Simulation summary

Q: What does r2SCAN meta-GGA give for hexagonal Co3Si (P63/mmc) (+2% axial strain in the [0001] direction)?
A: The mean transverse strain is -0.431 %.